Relaxed structures from a DFT study of As on Ga's site at the Ga core of the perfect 60° dislocation in GaAs (F-43m)

They can include metastable forms and reference structures, such as a clean host or a free molecule. Learned potentials proposed many of the starting structures, and made any amorphous part.

The defect in the dipole's cell (As289Ga287), relaxed in r2SCAN:
576
Lattice="18.9511 -19.7375 -0.8986 22.6495 19.7375 0.508 0 0 16.0337" pbc="T T T"
As 24.829 -0.429 -0.236
As 23.021 -3.707 0.006
Ga 18.339 -2.881 -0.004
Ga 25.327 -2.868 0.005
Ga 23.183 -6.171 0.137
As 16.102 -3.755 0.085
As 20.648 -16.857 0.207
Ga 23.027 -16.023 0.206
As 23.189 -13.557 0.235
As 25.606 -10.276 0.228
Ga 20.927 -9.452 0.221
As 20.875 -6.991 0.161
As 27.957 -6.924 0.2
Ga 16.269 -6.195 0.224
As 30.342 -3.447 0.172
Ga 16.12 -16.037 0.263
As 16.272 -13.583 0.33
Ga 25.554 -12.767 0.25
Ga 18.578 -12.739 0.265
As 18.622 -10.284 0.268
Ga 27.953 -9.443 0.267
Ga 30.299 -6 0.266
Ga 14.067 -9.48 0.39
As 14.011 -7.058 0.394
Ga 11.647 -3.017 0.418
As 11.14 -0.643 0.383
As 11.777 -10.287 0.521
Ga 32.88 -2.766 0.474
Ga 9.474 -6.364 0.629
As 7.159 -7.038 0.735
As 9.472 -3.983 0.749
As 40.431 -0.436 0.654
As 33.501 -0.342 0.703
Ga 35.908 0.43 0.682
As 36.453 2.86 0.825
Ga 5.168 -2.85 0.88
Ga 1.2 0.445 1.045
As 32.147 4.031 0.988
Ga 34.44 7.044 0.981
As 5.708 -0.435 1.074
Ga 8.135 0.333 1.069
As 8.824 2.744 1.137
As 29.873 3.157 1.238
As 11.316 5.999 1.248
As 32.075 6.498 1.196
Ga 29.808 10.294 1.181
Ga 11.36 3.449 1.264
Ga 13.652 6.919 1.325
Ga 27.547 7.101 1.27
As 13.657 9.439 1.272
As 27.516 9.515 1.276
Ga 16.003 10.263 1.345
As 16.064 12.749 1.346
Ga 25.327 13.596 1.348
Ga 25.454 3.748 1.423
As 18.407 6.149 1.408
As 25.31 6.192 1.366
Ga 20.711 6.982 1.408
As 20.668 9.443 1.378
Ga 22.971 10.284 1.358
As 23.025 12.741 1.383
Ga 18.422 13.553 1.393
As 18.621 16.017 1.446
As 25.501 16.047 1.422
As 14.448 -0.544 1.541
As 16.257 2.833 1.46
As 23.22 2.861 1.508
Ga 18.559 3.683 1.491
Ga 20.994 16.865 1.461
As 21.368 -0.441 1.745
As 28.29 -0.346 1.749
Ga 16.678 0.385 1.665
Ga 23.624 0.421 1.726
As 19.524 -3.716 2.022
Ga 21.8 -2.882 1.981
As 26.613 -3.65 2.053
Ga 14.936 -2.927 2.071
Ga 28.963 -2.768 2.106
Ga 30.263 0.924 2.094
Ga 19.537 -16.02 2.218
Ga 22.039 -12.732 2.24
As 22.093 -10.267 2.227
Ga 24.424 -9.452 2.222
As 17.422 -7.012 2.228
As 24.392 -6.975 2.157
Ga 19.701 -6.17 2.157
Ga 26.719 -6.134 2.18
As 17.2 -16.883 2.251
As 19.708 -13.562 2.261
Ga 15.187 -12.723 2.349
As 29.118 -10.321 2.29
Ga 17.485 -9.457 2.277
As 31.476 -6.893 2.302
As 15.199 -10.29 2.379
Ga 12.873 -6.259 2.417
Ga 33.855 -6.135 2.445
As 12.752 -3.848 2.402
As 34.021 -3.653 2.486
Ga 10.639 -9.509 2.554
As 10.615 -7.112 2.607
Ga 36.454 -2.87 2.558
As 36.982 -0.439 2.669
Ga 39.359 0.419 2.667
Ga 32.566 0.722 2.741
Ga 6.07 -6.197 2.765
Ga 8.461 -3.091 2.796
Ga 35.454 3.812 2.832
As 6.157 -3.767 2.859
As 2.271 -0.412 3.044
As 33.139 3.102 3.026
As 35.538 6.226 2.96
As 9.051 -0.725 3.095
Ga 4.65 0.44 3.077
As 5.207 2.866 3.106
Ga 7.655 3.62 3.136
As 7.76 6.112 3.16
Ga 10.14 6.887 3.232
Ga 30.933 7.206 3.218
As 30.946 9.59 3.193
As 12.672 2.704 3.306
Ga 28.749 3.968 3.267
As 28.679 6.365 3.281
Ga 12.488 10.314 3.255
Ga 26.387 10.32 3.298
As 26.422 12.753 3.337
Ga 13.151 0.235 3.424
As 26.605 2.92 3.432
Ga 14.992 3.633 3.422
As 14.88 6.119 3.353
As 21.882 6.159 3.418
Ga 17.208 6.961 3.398
Ga 24.157 7.012 3.375
As 17.181 9.438 3.359
As 24.11 9.46 3.357
Ga 19.508 10.262 3.382
As 19.571 12.727 3.395
Ga 21.899 13.566 3.396
Ga 24.431 16.894 3.441
As 19.771 2.855 3.52
Ga 22.044 3.703 3.497
As 22.096 16.024 3.456
As 17.902 -0.447 3.717
Ga 20.163 0.409 3.709
Ga 27.054 0.497 3.71
As 24.83 -0.428 3.772
As 23.022 -3.706 4.015
Ga 18.34 -2.88 4.004
Ga 25.328 -2.867 4.014
Ga 23.184 -6.17 4.145
As 16.103 -3.753 4.093
As 20.646 -16.858 4.213
Ga 23.027 -16.024 4.213
As 23.189 -13.557 4.243
As 25.607 -10.275 4.236
Ga 20.929 -9.45 4.229
As 20.877 -6.99 4.169
As 27.959 -6.922 4.208
Ga 16.27 -6.192 4.233
As 30.343 -3.437 4.181
Ga 16.112 -16.031 4.26
As 16.275 -13.578 4.338
Ga 25.554 -12.766 4.258
Ga 18.581 -12.738 4.274
As 18.624 -10.283 4.275
Ga 27.953 -9.441 4.275
Ga 30.301 -5.995 4.274
Ga 14.071 -9.474 4.401
As 14.013 -7.054 4.403
Ga 11.647 -3.014 4.428
As 11.141 -0.64 4.391
As 11.784 -10.278 4.533
Ga 32.882 -2.739 4.474
Ga 9.473 -6.36 4.641
As 40.428 -0.437 4.666
As 33.525 -0.308 4.701
Ga 35.929 0.442 4.68
As 7.153 -7.014 4.76
As 9.472 -3.979 4.759
As 36.44 2.873 4.82
Ga 5.169 -2.851 4.89
Ga 34.444 7.057 4.991
As 5.711 -0.436 5.082
Ga 8.137 0.332 5.077
Ga 1.199 0.444 5.054
As 8.827 2.744 5.145
Ga 32.094 4.009 5.063
As 32.124 6.391 5.128
As 29.875 3.141 5.224
Ga 29.794 10.325 5.22
Ga 11.361 3.449 5.271
As 11.316 5.999 5.256
Ga 13.653 6.918 5.333
Ga 27.531 7.108 5.306
As 13.658 9.439 5.28
As 27.509 9.523 5.297
Ga 25.446 3.745 5.435
As 18.408 6.145 5.415
As 25.3 6.192 5.383
Ga 20.711 6.98 5.417
As 20.67 9.441 5.387
Ga 16.003 10.263 5.354
Ga 22.971 10.283 5.369
As 23.027 12.739 5.392
As 16.066 12.751 5.354
Ga 18.424 13.552 5.402
Ga 25.328 13.596 5.359
As 25.502 16.046 5.431
As 16.257 2.831 5.469
As 23.212 2.86 5.518
Ga 18.559 3.681 5.499
As 18.623 16.017 5.457
Ga 20.997 16.864 5.47
As 14.448 -0.545 5.55
Ga 16.678 0.384 5.673
Ga 23.625 0.421 5.737
As 21.369 -0.442 5.753
As 28.273 -0.359 5.77
As 19.523 -3.716 6.03
Ga 21.799 -2.882 5.99
Ga 30.274 0.894 6.022
As 26.608 -3.657 6.063
Ga 14.935 -2.929 6.08
Ga 28.954 -2.773 6.114
Ga 19.534 -16.021 6.222
Ga 22.039 -12.733 6.248
As 22.093 -10.268 6.236
Ga 24.424 -9.454 6.23
As 17.422 -7.012 6.236
As 24.39 -6.978 6.165
Ga 19.701 -6.171 6.166
Ga 26.718 -6.138 6.188
As 17.193 -16.881 6.251
As 19.709 -13.562 6.27
As 29.119 -10.321 6.298
Ga 17.485 -9.458 6.286
As 31.478 -6.892 6.308
Ga 15.182 -12.727 6.359
As 15.2 -10.293 6.388
Ga 12.872 -6.261 6.425
Ga 33.855 -6.126 6.449
As 12.752 -3.849 6.41
As 34.017 -3.637 6.489
Ga 10.636 -9.513 6.563
As 10.613 -7.116 6.616
Ga 36.453 -2.864 6.565
As 36.973 -0.431 6.681
Ga 39.355 0.421 6.679
Ga 32.57 0.719 6.746
Ga 6.066 -6.187 6.789
Ga 8.46 -3.09 6.806
As 6.155 -3.761 6.876
Ga 35.463 3.79 6.861
As 33.175 3.077 6.977
As 35.539 6.212 6.964
As 9.05 -0.724 7.106
As 2.275 -0.412 7.051
Ga 4.652 0.44 7.084
As 5.21 2.866 7.111
Ga 7.657 3.62 7.143
Ga 28.743 3.929 7.241
As 7.761 6.112 7.168
Ga 10.14 6.888 7.24
Ga 30.984 7.137 7.157
As 30.959 9.536 7.183
As 12.671 2.703 7.314
As 28.705 6.334 7.278
Ga 12.489 10.314 7.262
Ga 26.382 10.324 7.316
Ga 13.149 0.234 7.432
As 26.591 2.915 7.448
Ga 14.991 3.632 7.43
As 14.88 6.117 7.361
As 21.878 6.158 7.43
Ga 17.209 6.957 7.405
Ga 24.152 7.011 7.39
As 17.183 9.431 7.364
As 24.107 9.46 7.37
Ga 19.509 10.259 7.39
As 19.573 12.724 7.402
As 26.419 12.757 7.352
Ga 21.9 13.564 7.404
Ga 24.432 16.894 7.45
As 19.769 2.854 7.531
Ga 22.041 3.702 7.509
As 22.099 16.022 7.464
As 17.902 -0.448 7.725
Ga 20.162 0.408 7.718
Ga 27.049 0.497 7.728
As 24.827 -0.433 7.783
As 23.018 -3.71 8.023
Ga 18.339 -2.881 8.013
Ga 25.323 -2.872 8.023
As 16.103 -3.754 8.102
As 20.654 -16.857 8.214
Ga 23.031 -16.023 8.217
As 25.607 -10.276 8.244
Ga 20.928 -9.452 8.238
As 20.875 -6.992 8.178
As 27.958 -6.925 8.217
Ga 16.269 -6.194 8.241
Ga 23.182 -6.173 8.154
As 30.338 -3.444 8.19
Ga 16.128 -16.036 8.275
As 16.275 -13.581 8.347
As 23.19 -13.556 8.251
Ga 25.554 -12.766 8.266
Ga 18.58 -12.74 8.283
As 18.624 -10.284 8.284
Ga 27.954 -9.444 8.283
Ga 30.301 -6 8.281
Ga 14.069 -9.478 8.408
As 14.013 -7.057 8.411
Ga 11.646 -3.017 8.436
As 11.141 -0.642 8.402
As 11.785 -10.288 8.539
Ga 32.877 -2.75 8.488
Ga 9.473 -6.365 8.649
As 40.436 -0.438 8.668
As 33.49 -0.323 8.721
Ga 35.909 0.441 8.696
As 7.16 -7.043 8.761
As 9.471 -3.983 8.767
As 36.466 2.865 8.841
Ga 5.166 -2.845 8.904
Ga 32.142 3.963 9.011
Ga 34.442 7.044 8.993
As 5.708 -0.432 9.094
Ga 8.135 0.333 9.087
Ga 1.204 0.446 9.059
As 32.13 6.354 9.117
As 8.824 2.744 9.155
As 29.906 3.112 9.199
Ga 29.81 10.288 9.213
Ga 11.359 3.448 9.281
As 11.315 5.998 9.264
Ga 13.651 6.917 9.341
Ga 27.552 7.092 9.296
As 13.658 9.437 9.287
As 27.516 9.51 9.3
As 16.069 12.74 9.35
Ga 25.443 3.743 9.448
As 18.405 6.146 9.426
As 25.31 6.19 9.388
Ga 20.708 6.98 9.429
As 20.667 9.441 9.398
Ga 16.004 10.256 9.355
Ga 22.968 10.284 9.38
As 23.024 12.741 9.403
Ga 18.424 13.551 9.406
Ga 25.324 13.599 9.371
As 25.499 16.049 9.443
As 16.256 2.831 9.479
As 23.211 2.858 9.53
Ga 18.559 3.682 9.511
As 18.625 16.016 9.46
Ga 20.998 16.863 9.476
As 14.448 -0.546 9.558
Ga 16.677 0.383 9.682
Ga 23.621 0.418 9.745
As 21.366 -0.444 9.763
As 28.277 -0.365 9.781
As 19.522 -3.718 10.039
Ga 21.798 -2.884 9.999
As 26.604 -3.662 10.07
Ga 14.934 -2.93 10.088
Ga 28.95 -2.782 10.124
Ga 30.271 0.892 10.095
Ga 19.552 -16.02 10.226
As 22.093 -10.268 10.244
Ga 24.423 -9.455 10.239
As 17.422 -7.014 10.245
As 24.388 -6.979 10.174
Ga 19.7 -6.172 10.174
Ga 26.716 -6.142 10.197
As 17.225 -16.886 10.253
As 19.709 -13.562 10.28
Ga 22.039 -12.732 10.257
As 29.117 -10.324 10.306
Ga 17.484 -9.459 10.294
As 31.475 -6.899 10.316
Ga 15.181 -12.729 10.367
As 15.199 -10.295 10.395
Ga 12.871 -6.265 10.433
Ga 33.859 -6.153 10.444
As 12.751 -3.853 10.418
As 34.029 -3.682 10.476
Ga 10.638 -9.52 10.567
As 10.613 -7.122 10.623
Ga 36.455 -2.873 10.569
As 36.981 -0.44 10.68
Ga 39.361 0.419 10.678
Ga 6.071 -6.2 10.787
Ga 8.46 -3.092 10.813
Ga 32.581 0.705 10.795
As 6.157 -3.77 10.879
Ga 35.474 3.784 10.872
As 33.186 3.066 10.96
As 35.539 6.208 10.972
As 9.05 -0.726 11.114
As 2.27 -0.409 11.062
Ga 4.648 0.444 11.095
As 5.204 2.869 11.123
Ga 7.654 3.62 11.153
Ga 28.769 3.907 11.223
As 7.759 6.111 11.177
Ga 10.139 6.886 11.247
Ga 30.999 7.106 11.154
As 30.967 9.51 11.188
As 12.67 2.703 11.323
As 28.716 6.315 11.274
Ga 12.487 10.31 11.269
Ga 26.387 10.318 11.316
Ga 13.149 0.233 11.441
Ga 14.991 3.632 11.439
As 14.879 6.117 11.37
As 21.883 6.158 11.438
Ga 17.206 6.96 11.415
Ga 24.159 7.01 11.393
As 17.179 9.437 11.374
As 24.11 9.459 11.376
Ga 19.505 10.262 11.399
As 19.569 12.727 11.412
As 26.421 12.752 11.357
Ga 21.896 13.567 11.414
As 19.772 2.855 11.542
As 26.606 2.91 11.451
Ga 22.046 3.702 11.521
As 22.094 16.025 11.475
Ga 24.428 16.897 11.46
As 17.901 -0.448 11.734
Ga 20.161 0.408 11.727
Ga 27.046 0.49 11.735
As 24.824 -0.436 11.79
As 23.018 -3.71 12.033
Ga 18.338 -2.882 12.021
Ga 25.324 -2.874 12.032
As 16.102 -3.756 12.111
As 20.645 -16.856 12.232
Ga 23.025 -16.023 12.231
Ga 20.929 -9.451 12.247
As 20.875 -6.991 12.187
As 27.954 -6.931 12.225
Ga 16.268 -6.195 12.249
Ga 23.182 -6.173 12.163
As 30.335 -3.459 12.193
Ga 16.157 -16.029 12.265
As 23.188 -13.557 12.26
Ga 25.552 -12.768 12.275
Ga 18.579 -12.736 12.293
As 18.624 -10.282 12.293
As 25.605 -10.279 12.253
Ga 27.951 -9.447 12.292
Ga 30.295 -6.007 12.289
As 16.276 -13.577 12.357
Ga 14.069 -9.482 12.416
As 14.012 -7.06 12.419
Ga 11.646 -3.019 12.443
As 11.14 -0.644 12.409
As 11.785 -10.292 12.547
Ga 32.881 -2.803 12.46
Ga 9.474 -6.366 12.654
As 33.548 -0.418 12.693
As 40.424 -0.434 12.682
Ga 35.929 0.437 12.696
As 7.161 -7.046 12.765
As 9.471 -3.984 12.775
As 36.514 2.858 12.829
Ga 5.168 -2.849 12.906
Ga 32.167 3.931 12.997
Ga 34.441 7.039 13
As 5.709 -0.434 13.1
Ga 8.135 0.333 13.094
Ga 1.196 0.447 13.071
As 32.137 6.326 13.133
As 8.824 2.744 13.163
As 29.915 3.126 13.212
Ga 29.814 10.284 13.209
Ga 11.359 3.448 13.288
As 11.315 5.999 13.273
Ga 13.651 6.918 13.35
Ga 27.557 7.086 13.287
As 13.657 9.438 13.296
As 27.52 9.505 13.302
As 18.406 6.148 13.434
As 25.315 6.189 13.393
Ga 20.71 6.981 13.434
As 20.667 9.443 13.404
Ga 16.002 10.263 13.369
Ga 22.969 10.284 13.385
As 16.062 12.749 13.368
As 23.024 12.741 13.409
Ga 18.42 13.553 13.417
Ga 25.326 13.598 13.375
As 25.5 16.048 13.448
As 16.256 2.831 13.487
As 23.228 2.861 13.54
Ga 18.558 3.683 13.518
Ga 25.466 3.744 13.453
As 18.619 16.018 13.474
Ga 20.992 16.866 13.488
As 14.448 -0.545 13.567
Ga 16.677 0.383 13.691
As 21.367 -0.442 13.771
As 28.28 -0.363 13.785
Ga 23.623 0.419 13.753
As 19.522 -3.718 14.047
Ga 21.798 -2.883 14.007
Ga 30.292 0.881 14.03
As 26.609 -3.66 14.079
Ga 14.935 -2.93 14.097
Ga 28.957 -2.777 14.129
Ga 19.537 -16.021 14.246
Ga 24.423 -9.455 14.247
As 24.389 -6.979 14.183
Ga 19.698 -6.173 14.183
Ga 26.716 -6.141 14.205
As 17.201 -16.879 14.276
As 19.709 -13.563 14.288
Ga 22.039 -12.733 14.266
As 22.092 -10.268 14.253
As 29.117 -10.323 14.316
Ga 17.479 -9.464 14.303
As 17.419 -7.017 14.253
As 31.474 -6.897 14.326
Ga 15.164 -12.741 14.379
As 15.193 -10.304 14.404
Ga 12.872 -6.263 14.441
As 12.752 -3.851 14.427
Ga 33.853 -6.136 14.469
As 34.013 -3.658 14.504
Ga 10.641 -9.515 14.571
As 10.614 -7.118 14.631
Ga 36.444 -2.869 14.582
As 36.97 -0.435 14.7
Ga 39.352 0.424 14.696
Ga 32.585 0.591 14.706
Ga 6.071 -6.198 14.789
Ga 8.461 -3.092 14.821
As 33.272 2.885 14.814
Ga 35.494 3.752 14.842
As 6.157 -3.769 14.885
As 35.517 6.183 14.982
As 9.049 -0.725 15.121
As 2.271 -0.41 15.069
Ga 4.649 0.441 15.101
As 5.206 2.867 15.131
Ga 30.991 7.117 15.149
Ga 7.654 3.62 15.162
Ga 28.788 3.937 15.216
As 7.759 6.111 15.186
As 30.968 9.519 15.193
As 12.67 2.704 15.331
As 28.71 6.336 15.287
Ga 10.139 6.887 15.257
Ga 12.487 10.312 15.279
Ga 26.388 10.317 15.317
Ga 13.149 0.234 15.449
Ga 14.991 3.633 15.447
As 14.879 6.119 15.379
As 21.883 6.159 15.443
Ga 17.207 6.961 15.423
Ga 24.158 7.011 15.397
As 17.179 9.437 15.384
As 24.11 9.46 15.381
Ga 19.506 10.262 15.407
As 19.569 12.727 15.42
As 26.422 12.751 15.361
Ga 21.897 13.566 15.421
As 19.772 2.855 15.547
As 26.632 2.921 15.469
Ga 22.046 3.703 15.523
As 22.095 16.024 15.482
Ga 24.429 16.895 15.467
As 17.902 -0.448 15.742
Ga 20.162 0.408 15.734
Ga 27.051 0.498 15.733
